First-principles data

At the r²SCAN level, the Ti-Ir-In compound Ti2Ir2In (#127) shows a titanium electric field gradient (Vzz) of 5.47 ×10²¹ V/m², a (Vxx − Vyy)/Vzz at the Ti site of 0.56, a magnitude of e²qQ/h at the Ti site of 32.7 MHz, a highest nuclear quadrupole resonance frequency of titanium of 6.78 MHz, an indium electric field gradient (Vzz) of 7.80 ×10²¹ V/m² and a (Vxx − Vyy)/Vzz at the In site of 0.00.
At the r²SCAN level, the Ca-La-Mg compound CaLa4Mg5 (#123) shows a d ln M/d ln V of 9.23 and a K of 31.2 GPa.
At the r²SCAN level, Ra2MgPaO6 (Fm-3m) shows a V/N of 15.7 Å³ per atom.
According to r²SCAN, ScZr2P2 (scandium zirconium phosphide) (#127) (remark: metallic, and in good metals electrons carry most of the heat) has a Pugh's ratio B/G of 1.43, a longitudinal wave speed cL of 6.89 km/s, a transverse sound velocity of 4.14 km/s, an average speed of sound of 4.58 km/s, a Debye temperature TD of 521 K and a minimal lattice thermal conductivity (k_min) of 1.2 W/(m·K).